Simulation summary

lanthanum boride La<sub>3</sub>B<sub>4</sub> in Immm, neutral B vacancy defect (VB) (site 1 of 2), calculated in a cell of 35 atoms
functional: r²SCAN
mean radial shift ⟨Δr⟩ of the defect's first neighbours (negative if inward): 0.279 Å
greatest distance moved by any host atom: 0.304 Å

BBe<sub>2</sub>H<sub>3</sub>O<sub>5</sub> in P1, neutral H vacancy defect (VH) (site 1 of 3), calculated in a cell of 33 atoms
functional: r²SCAN+D3(BJ)
mean radial shift ⟨Δr⟩ of the defect's first neighbours (negative if inward): -0.033 Å
greatest distance moved by any host atom: 0.276 Å

tungsten molybdenum aluminum nitride W<sub>2</sub>MoAl<sub>3</sub>N<sub>6</sub> in P3m1, neutral N vacancy defect (VN) (site 4 of 6), calculated in a cell of 48 atoms
functional: PBEsol
mean radial shift ⟨Δr⟩ of the defect's first neighbours (negative if inward): -0.086 Å
greatest distance moved by any host atom: 0.096 Å

Ba-Pd-Au-Ga compound Ba<sub>2</sub>PdAu<sub>3</sub>Ga<sub>4</sub> in P-4m2, neutral Ga vacancy defect (VGa) (site 2 of 3), calculated in a cell of 30 atoms
functional: r²SCAN
mean radial shift ⟨Δr⟩ of the defect's first neighbours (negative if inward): 0.095 Å
greatest distance moved by any host atom: 0.173 Å

Mg-Ta-Ru-Ir compound MgTaRuIr in F-43m, neutral Ir-on-Ru antisite defect (IrRu), calculated in a cell of 32 atoms
functional: r²SCAN
mean radial shift ⟨Δr⟩ of the defect's first neighbours (negative if inward): 0.012 Å
greatest distance moved by any host atom: 0.016 Å

Ti2Pd5 in P-1, neutral Pd vacancy (next to 8 Pd and 4 Ti), 28-atom cell
functional: r²SCAN
mean radial shift ⟨Δr⟩ of the defect's first neighbours (negative if inward): -0.041 Å
greatest distance moved by any host atom: 0.151 Å

ordered In<sub>0.5</sub>Ga<sub>0.5</sub>Sb in R3m, neutral Ga-on-In antisite defect (GaIn) (site 2 of 2), calculated in a cell of 32 atoms
functional: r²SCAN
mean radial shift ⟨Δr⟩ of the defect's first neighbours (negative if inward): -0.119 Å
greatest distance moved by any host atom: 0.159 Å

tantalum cobalt antimonide Ta<sub>4</sub>Co<sub>5</sub>Sb<sub>5</sub> in I-4, neutral Ta vacancy defect (VTa), calculated in a cell of 28 atoms
functional: r²SCAN
remark: doubtful
mean radial shift ⟨Δr⟩ of the defect's first neighbours (negative if inward): 0.044 Å
greatest distance moved by any host atom: 0.158 Å

Rh-Ni-Zn compound RhNiZn<sub>2</sub> in Fm-3m, neutral Zn vacancy defect (VZn), calculated in a cell of 32 atoms
functional: r²SCAN
mean radial shift ⟨Δr⟩ of the defect's first neighbours (negative if inward): -0.053 Å
greatest distance moved by any host atom: 0.076 Å

ordered Ga<sub>0.25</sub>Al<sub>0.75</sub>Sb in I-42m, neutral Sb vacancy defect (VSb), calculated in a cell of 32 atoms
functional: r²SCAN
mean radial shift ⟨Δr⟩ of the defect's first neighbours (negative if inward): -0.239 Å
greatest distance moved by any host atom: 0.921 Å

Pt3Ni5GeSi3 in Pm, neutral Ge-on-Si antisite (next to 6 Ni and 3 Pt), 24-atom cell
functional: r²SCAN
mean radial shift ⟨Δr⟩ of the defect's first neighbours (negative if inward): 0.057 Å
greatest distance moved by any host atom: 0.106 Å

Ti6GeSi2 in P31m, neutral Ge vacancy, 54-atom cell
functional: r²SCAN
mean radial shift ⟨Δr⟩ of the defect's first neighbours (negative if inward): -0.163 Å
greatest distance moved by any host atom: 0.334 Å